First-principles data

According to PET-OMat-S+D3(BJ) (machine-learned potential), AsOF (P21) has a lowest optical phonon at the zone centre (negative if imaginary) of 65.41 cm⁻¹.
At the DFT-PBEsol level, CaCu₂Si (R3̄m, No. 166) shows a lowest optical phonon at the zone centre (negative if imaginary) of 109.2 cm⁻¹, a resistivity from phonons at 300 K (in the basal plane) of 11.32 μΩ cm, a resistivity from phonons at 300 K (along c) of 37.72 μΩ cm, an electron-phonon coupling constant λ of 0.402 and an electrons' mean free path at 300 K of 9.633 nm.
At the DFT-PBEsol level, ZrNb5 (C2/m) shows a lowest optical phonon at the zone centre (negative if imaginary) of 108.2 cm⁻¹.
According to DFT-r2SCAN, layered perovskite Rb₂MgF₄ (+1% uniaxial strain along [100]) has a lowest optical phonon at the zone centre (negative if imaginary) of 82.58 cm⁻¹.
According to DFT-HSE06, ScNi₂Pb (Fm3̄m, No. 225) has a lowest optical phonon at the zone centre (negative if imaginary) of 77.18 cm⁻¹.
According to r2SCAN+D3(BJ), TiSn₃S₃Se₅ (P3m1, No. 156) (+1.6% uniaxial strain along [1-100]) has a lowest optical phonon at the zone centre (negative if imaginary) of 15.49 cm⁻¹.
According to DFT-PBEsol, Hf₂Ti₂O (P4/mmm, No. 123) (+1% uniaxial strain along [110]) has a lowest optical phonon at the zone centre (negative if imaginary) of 128.2 cm⁻¹.
At the PET-OMat-S (machine-learned potential) level, CaAu₂In₂ (I4/mmm, No. 139) shows a lowest optical phonon at the zone centre (negative if imaginary) of 32.38 cm⁻¹.
At the optPBE-vdW level, Ti₂CuSn (P4/mmm, No. 123) shows a lowest optical phonon at the zone centre (negative if imaginary) of 114.8 cm⁻¹.
At the DFT-HSE06 level, B1 yttrium nitride (+1.2% shear strain between [001] and [110]) shows a lowest optical phonon at the zone centre (negative if imaginary) of 201.9 cm⁻¹.
According to DFT-PBEsol, BaMgAg₂In (I4̄m2, No. 119) has a lowest optical phonon at the zone centre (negative if imaginary) of 71.14 cm⁻¹, a resistivity from phonons at 300 K (in the basal plane) of 16.12 μΩ cm, a resistivity from phonons at 300 K (along c) of 29.67 μΩ cm, an electron-phonon coupling constant λ of 0.360 and an electrons' mean free path at 300 K of 8.415 nm.
According to MACE-MPA-0 (machine-learned potential), NaAlPb₂O₆ (R3, No. 146) has a lowest optical phonon at the zone centre (negative if imaginary) of 108.7 cm⁻¹.
At the PET-OMAD-S (machine-learned potential) level, KAlSe2 (I4/mcm) shows a lowest optical phonon at the zone centre (negative if imaginary) of 80.85 cm⁻¹, a mean lattice thermal conductivity at 300 K of 2.610 W/(m K), a lattice thermal conductivity across the c axis at 300 K of 1.105 W/(m K), a lattice thermal conductivity along the c axis at 300 K of 5.620 W/(m K) and a mean lattice thermal conductivity at 300 K with a single isotope of each element of 2.662 W/(m K).
According to PET-OMAD-S (machine-learned potential), YPd₅Ga (P4/mmm, No. 123) has a lowest optical phonon at the zone centre (negative if imaginary) of 91.34 cm⁻¹.
According to DFT-PBEsol, Cu₂MnTiS₂Se₂ (Fmm2, No. 42) (remark: not the ground state) has a lowest optical phonon at the zone centre (negative if imaginary) of 43.88 cm⁻¹.
At the DFT (LDA) level, RhPt₂Ga₂ (P3̄m1, No. 164) shows a lowest optical phonon at the zone centre (negative if imaginary) of 95.90 cm⁻¹.
According to HISS, hcp aluminum (-1.6% uniaxial strain along [0001]) has a lowest optical phonon at the zone centre (negative if imaginary) of 159.5 cm⁻¹.
At the SevenNet-l3i5 (machine-learned potential) level, SrCaRhGa (R3m, No. 160) shows a lowest optical phonon at the zone centre (negative if imaginary) of 73.15 cm⁻¹.
At the HSE06+D3(BJ) level, GeSn₂S₆ (R3̄, No. 148) shows a lowest optical phonon at the zone centre (negative if imaginary) of 73.29 cm⁻¹.
According to rVV10, GeSe2 (P63mc) (-3% biaxial strain in the (0001) plane) has a lowest optical phonon at the zone centre (negative if imaginary) of 23.21 cm⁻¹.
At the HISS level, InGa₃Sb₂As₂ (Amm2, No. 38) shows a lowest optical phonon at the zone centre (negative if imaginary) of 44.01 cm⁻¹.
According to optB88-vdW, PtSb₂ (platinum diantimonide) (Fm3̄m, No. 225) has a lowest optical phonon at the zone centre (negative if imaginary) of 104.0 cm⁻¹.
At the DFT-PBEsol level, Zr₂CoNi (P2₁/m, No. 11) shows a lowest optical phonon at the zone centre (negative if imaginary) of 91.93 cm⁻¹.
According to DFT-r2SCAN, Be₂Cd₃SSe₄ (Imm2, No. 44) has a lowest optical phonon at the zone centre (negative if imaginary) of 41.05 cm⁻¹, a mean electronic relative permittivity of 6.000 and a long-wavelength refractive index (mean over directions) of 2.450.
According to DFT-r2SCAN, t-zirconia (-2% biaxial strain in the (100) plane) has a lowest optical phonon at the zone centre (negative if imaginary) of 82.54 cm⁻¹, a mean lattice thermal conductivity at 300 K of 6.760 W/(m K), a lattice thermal conductivity across the c axis at 300 K of 7.655 W/(m K), a lattice thermal conductivity along the c axis at 300 K of 4.970 W/(m K) and a mean lattice thermal conductivity at 300 K with a single isotope of each element of 6.789 W/(m K). When unstrained ZrO2 (P42/nmc) is measured, the thermal conductivity is 2.3 W/(m K) (TZP ceramic). When unstrained ZrO2 (tetragonal, P42/nmc) is measured, the thermal conductivity is 2.5 W/(m K) (ceramic, 293 K, Y2O3-stabilised (Y-TZP)).
At the DFT (LDA) level, Mg₄ZnO₅ (I4/m, No. 87) shows a lowest optical phonon at the zone centre (negative if imaginary) of 206.0 cm⁻¹.
At the DFT-PBEsol level, Cs₂HfBr₆ (cesium hafnium bromide) (P3̄m1, No. 164) shows a lowest optical phonon at the zone centre (negative if imaginary) of 33.64 cm⁻¹, a mean electronic relative permittivity of 3.602, a long-wavelength refractive index (mean over directions) of 1.898 and a birefringence (extraordinary less ordinary index) of -0.035.
At the DFT-r2SCAN level, YAgSn₂S₄ (P2/m, No. 10) (+2% uniaxial strain along [001]) shows a lowest optical phonon at the zone centre (negative if imaginary) of -57.71 cm⁻¹.
According to PET-MAD-S 1.6 (machine-learned potential), Pd₃Ge (Pm3̄m, No. 221) has a lowest optical phonon at the zone centre (negative if imaginary) of 98.30 cm⁻¹.
At the r2SCAN+rVV10 level, SnGeSeTe (P2₁/m, No. 11) (+2% uniaxial strain along [010], other dimensions held) shows a lowest optical phonon at the zone centre (negative if imaginary) of 27.54 cm⁻¹.
At the HISS level, VTiSiC3 (P3m1) (at 6 GPa) shows a lowest optical phonon at the zone centre (negative if imaginary) of 114.5 cm⁻¹.
According to DFT-r2SCAN, MgCdSn2P2As2 (P1) has a lowest optical phonon at the zone centre (negative if imaginary) of 61.45 cm⁻¹.